When gaseous SnH3(hmds)⁺ (doublet, cation of: (bis(trimethylsilyl)amido)trihydridotin) is calculated with ωB97X-D3(BJ), the q$_{Hirshfeld}$(Sn) is 0.55 e, the Hirshfeld charge on each terminal H atom bonded to the central Sn is -0.04 e, the Hirshfeld group charge of the hmds ligand is 0.59 e, the spin population (Hirshfeld) of the tin atom is 0.02, the Hirshfeld N$_{α}$ − N$_{β}$ for each terminal H on the central Sn is 0.01 and the Hirshfeld spin population on the bis(trimethylsilyl)amido ligand is 0.96.